Heusler FeCo$_2$Ga, (110) slab, 4.0 Å thick
functional: MACE-MPA-0 (machine-learned potential)
surface energy: 1.96 J/m²